Q: What does PBEsol give for the band of the Si-O stretch of OH bonded to Si (mixed with the motion of the slab's own bonds; bend of OH bonded to Si; the higher in wavenumber of 2 such; one mode per cell) at the reacting site after the step O-H* + O-SiH3* → (O)2SiH2* + H2 (earlier: SiH3(NiPr2) binds at O-H and loses NiPr2 as HNiPr2) on amorphous SiO2 slab bearing 4.1 OH per square nanometer of surface (lateral cell size 1.5 nm²) (remark: not checked against measurements; one small patch, and a learned potential made the glass; the product may have lower forms; rough, from few k-points)?
A: The infrared intensity (per cell, summed over both in-plane directions) is 100 km/mol.

Q: What does HSE06 give for the vacancy-vacancy pair (V_Sn–V_O) in cassiterite (SnO2) (charge -1, spin 1/2, about C1 symmetry, nucleus: Sn with 6 O at 1.93 to 2.13 Å, 2.09 Å from the atom with the most spin) (remark: the isotropic part lacks core polarization)?
A: The principal ¹¹⁹Sn hyperfine value (smallest in size) is 153 MHz, the principal ¹¹⁹Sn hyperfine value (middle in size) is 154 MHz and the principal ¹¹⁹Sn hyperfine value (largest in size) is 172 MHz.

Task: estimate the PBEsol on r²SCAN+rVV10 geometries result for a short-circuited CoAl(001)/AlN(0001)/CoAl(001) capacitor with a wurtzite film and Co-terminated electrodes (single-domain film of 8 cation layers, abrupt interfaces, CsCl-type CoAl coherently strained to the film) (remark: the same calculation in r2SCAN+rVV10 missed its lab check; includes any change in the interface's bonding).
Answer: change in the electron barrier on polarization switching (pointing away from the electrode minus toward it) 0.52 eV

Task: estimate the r²SCAN ΔSCF on r²SCAN+rVV10 geometries result for a Mo atom (in ClMoO2; bonded to 2 O and Cl, and to As of the surface) of the adsorbed product of the step MoO2Cl2 → MoO2Cl* + Cl* on bare GaAs(110) (coverage 0.74 per nm²) (remark: its lab check passed, but had no case like this; its calibration, in a metal, may not carry over; the product may have lower forms; less sure, as electrons probably drifted into a level that the hole pulls down; functionals disagree widely; less sure for a transition metal in a compound).
Answer: core-level Mo 3d5/2 binding energy (from the vacuum level of the adsorbate-free surface, calibrated to one measured line) 235.76 eV

Q: What does LAK + Landauer transport give for O at the (11-21)[1-100] symmetric tilt grain boundary in hcp Ru (interstitial, 2.39 solute atoms/nm²) (remark: the same calculation in r2SCAN missed its lab check on pure metals' clean boundaries)?
A: The specific resistance added to the clean boundary's is 0.168 fΩ m², the specific resistance is 0.566 fΩ m², the mean electron reflection probability is 47.1 % and the Landauer conductance per area is 0.8311 ×10¹⁵ S/m².

Task: estimate the r²SCAN+rVV10 result for a free-standing (100) film of 8 cation layers cut from tetragonal (P42/nmc) HfO2 (indexed on a 3.6 × 3.6 × 5.2 Å cell, with 1 H2O taken up on each face per 37 Å² cell) (remark: not checked against measurements; it may have no barrier to the lower form; sensitive to the arrangement of H; only metastable; the k-mesh can miss a band edge).
Answer: electron affinity (from the bulk band edge, face with the higher vacuum level) 2.71 eV and electron affinity (from the bulk band edge, face with the lower vacuum level) 1.61 eV

Task: estimate the HSE06 result for F on O's site in amorphous In-Zn oxide (In:Zn = 1:2) (at an O site originally bonded to In at 2.11 Å, In at 2.13 Å, In at 2.26 Å, In at 2.32 Å) (remark: a learned potential made the glass; not checked against measurements; one site in one model; the ion has left its site, so it's more like an interstitial near a neutral vacancy; includes a lasting rearrangement of the glass).
Answer: transition level below conduction band (+1/-1) -0.71 eV

Q: What does transition-state theory on r²SCAN+rVV10 give for the reaction O-H* + HfCp2Me2 → O-Hf(C5H5)2Me* + CH4 (HfCp2Me2 = bis(cyclopentadienyl)dimethylhafnium) on OH- and NH-terminated β-Si3N4(0001) (6.0 OH/nm², 6.0 NH/nm²) (1.50 nm² surface unit cell, gas-phase pressure of 10 Pa) (remark: this method missed its lab check on sticking probabilities; the slab has a lower form)?
A: The Arrhenius activation energy of the reaction from the adsorbed state (250 °C) is 0.36 eV, the log10 of the prefactor of the reaction from the adsorbed state in s⁻¹ (250 °C) is 12.0, the log10 of the rate constant of the reaction from the adsorbed state in s⁻¹ (250 °C) is 8.5, the log10 of the reverse rate constant in s⁻¹ (250 °C) is -10.8 and the log10 of the reaction probability per collision (250 °C) is -3.6.

Task: estimate the RPBE//rev-vdW-DF2 result for the elementary step Al(CH3CH(CH2)CH3)2I* → Al(CH3CH(CH2)CH3)2* + I* on the Al termination of θ-CuAl2(001) (remark: this method puts whole depositions too far uphill).
Answer: reaction energy (each species adsorbed separately) -0.01 eV

Task: estimate the ωB97X-D3(BJ) result for the reactant complex of the gas-phase reaction Al(CH3CH(CH3)O)(CH3)2 + cyclo[NHSiH2NHSiH2] → Al(cyclo[NSiH2NHSiH2])(CH3CH(CH3)O)(CH3) + CH4 (singlet; second reactant: a molecular model of a silazane ring of two Si; surface modeled: silicon nitride).
Answer: total Hirshfeld charge on the first reactant's atoms -0.25 e

Task: estimate the r2SCAN result for beryllium on a tantalum site at a coherent twin boundary (CTB) on (112) in cubic Ta (Im-3m) (with an in-plane translation away from the ideal structure).
Answer: Bader charge of Be (on the site nearest the fault plane) 0.13 e, distance from Be to its nearest atom (on the site nearest the fault plane) 2.749 Å, Bader charge of Be (far from the fault) 0.06 e, distance from Be to its nearest atom (far from the fault) 2.797 Å and relaxation volume (far from the fault) -6.6 Å³

Task: estimate the r²SCAN+rVV10 result for one Xe atom in amorphous Si40C44H60 (SiC:H, [H] = 42 at.%) (transition state at the bottleneck of one cell, ring of 14 Si and 11 C atoms, centered 1.14 Å from the nearest atom of the unperturbed glass, shortest contact Xe–H 2.35 Å) (remark: the glass is a bond-switching model).
Answer: Bader charge of Xe 0.06 e, largest displacement of an atom of the glass 1.48 Å and strain energy of the glass 2.59 eV

Task: estimate the DD-RSH-CAM result for substitutional Ca on the Nb site (Ca_Nb) in ζ-Nb2O5.
Answer: transition level above valence band (-1/-2) 1.61 eV, transition level below conduction band (-1/-2) 3.35 eV, transition level above valence band (-2/-3) 2.20 eV and transition level below conduction band (-2/-3) 2.76 eV

Q: What does vdW-DF2 give for SiMe3(OMe) adsorbed on Mo(110), with half a layer of O in threefold hollows (2×1) (coverage 0.89 per nm², reacted: split into SiC3H9 (on O) and CH3O (on Mo), 1 Si-O bond opened) (remark: not checked against measurements; other products may be lower)?
A: The reactive adsorption energy from the gas (negative if exothermic) is -1.45 eV.

Q: What does PBEsol give for monoclinic (P21/c) Hf0.5Zr0.5O2 with V on 12.5% of the cation sites and compensating vacancies on 3.12% of the cation sites (stress-free, one quasi-random Zr14Hf13V4O64 cell) (remark: not checked against measurements)?
A: The energy relative to the polar Pca21 phase is -65.2 meV per formula unit.

Q: What does PW6B95-D3(BJ)//ωB97X-D3(BJ) give for gaseous RuO(NH2NH)F3?
A: The energy of the triplet relative to the singlet is 22.5 kJ/mol.

Task: estimate the r²SCAN + SOC result for orthorhombic Mo2BC (Cmcm) (r²SCAN meta-GGA geometry, axes labelled b, a, c from longest to shortest) (remark: the lattice has imaginary phonons at 295 K in one or more functionals).
Answer: ballistic conductance per area (across the (111) plane) 0.753 ×10¹⁵ S/m²

Q: What does HSE06 give for substitutional Nb on the La site (Nb_La) in hexagonal La2O3?
A: The emission width at 300 K (hole capture at charge +1) is 0.71 eV.

Task: estimate the PBE0-D3(BJ)//ωB97X-D3(BJ) result for the gas-phase dissociation SnMe3(OAc) → SnMe2(OAc) + CH3 (remark: not checked against measurements).
Answer: bond dissociation energy at 0 K 2.88 eV

Task: estimate the PBEsol result for the band of the antisymmetric Si-Cl stretch of Cl bonded to Si (one mode per cell) at the reacting site after the step Si-H* + Si(nPr)Cl3 → Si-Si(nPr)Cl2* + HCl on H-terminated Si(100)-(2×1) (one H per dimer atom) (lateral cell size 1.2 nm²) (remark: the product may have lower forms).
Answer: harmonic wavenumber 537 cm-1

Task: estimate the RPBE result for pseudomorphic Al/TiN(111) with 1.0 ML of O substituting for the next N layer (remark: the same calculation in r2SCAN+rVV10 missed its lab check on wetting; an idealized termination).
Answer: energy per atom to add monolayer 1 from the unstrained bulk metal (negative if it wets) 0.05 eV, energy per atom to add monolayer 2 from the unstrained bulk metal 0.23 eV, energy per atom to add monolayer 3 from the unstrained bulk metal -0.02 eV, change in surface energy from the first monolayer, against the bulk metal 0.11 J/m² and binding energy per atom of the first monolayer against free atoms (positive if bound) 3.11 eV

Q: What does HSE06 on r²SCAN geometries give for a Zn atom (with a share of the trapped electrons; neighbours O at 1.99, 2.00 and 2.08 Å; nearest metal Ga at 2.39 Å; 1.59 Å from the defect) at an O vacancy (charge 0; the missing O was bonded to 1 Ga and 2 Zn; nearest metals Ga at 1.4 Å, Zn at 1.6 Å, Zn at 2.2 Å, Ga at 3.1 Å and Ga at 3.5 Å) in amorphous Ga-Zn oxide (Ga:Zn = 1:1) (remark: such values missed their lab check; a learned potential made the glass)?
A: The quadrupole coupling C_Q of ⁶⁷Zn is 19.1 MHz and the field-gradient asymmetry η is 0.68.

Q: What does RPBE//r²SCAN+rVV10 give for the reaction Zr* + 4 F* + 2 CO(g) → Zr vacancy + ZrF4(CO)2(g) at a top Zr atom (originally bonded to already come out onto the surface, 6.4 Å from its site, and has 6 F) on F-covered monoclinic ZrO2(-111), 18.0 F atoms/nm² (after surface restructuring, in a cell of 1.33 nm²) (remark: not checked against measurements; the surface has many rebuilt forms, and lower ones may exist; the surface is metastable, as it has a lower form)?
A: The overall reaction energy per atom removed is 0.76 eV.

Task: estimate the LAK on r²SCAN geometries result for an In atom (bonded to 5 O; to 4 O without the defect; 3.31 Å from the defect) at an O vacancy (charge +2; the missing O was bonded to 3 In and 1 Ga; nearest metals Ga at 2.0 Å, In at 2.3 Å, In at 2.5 Å, In at 2.7 Å and In at 3.3 Å) in amorphous InGaO_x (In/Ga = 1/1) (remark: such values missed their lab check, which had only other elements; a learned potential made the glass).
Answer: quadrupole coupling C_Q of ¹¹⁵In 258 MHz